Calculated properties

[r²SCAN+rVV10] clean Mo(110), surface Mo atom (bonded to 10 Mo, and to C and Al of the adsorbate; 0.2 Å above the adsorbate-free surface's top heavy atom) beside the adsorbed product of the step AlHMe2 → AlMe2* + H*, coverage 0.89 per nm² (remark: the product may have lower forms): smallest bond length d(Mo–Mo) = 2.75 Å, maximum Mo–Mo bond length = 3.21 Å, interatomic distance of the Mo-C bond (substrate to adsorbate) = 2.40 Å, interatomic distance of the Mo-Al bond (substrate to adsorbate) = 2.72 Å